r²SCAN+rVV10 predicts that tin diselenide (SnSe2) (space group I-42d) has a formation energy of -0.4 eV/atom. In the lab, SnSe2 (P-3m1) shows a formation enthalpy of -125 kJ/mol (298 K).
r²SCAN+U gives AgCrF5 (space group C2/m) a formation energy of -2.3 eV/atom.